{"formula": "acetylacetone (enol) adsorbed on α-cristobalite SiO2(101) with 4.9 F per nm²", "case": "coverage 0.61 per nm², intact", "xc": "r2SCAN+rVV10", "remark": "not checked against measurements", "ΔE_ads (negative means binding) [eV]": -0.57}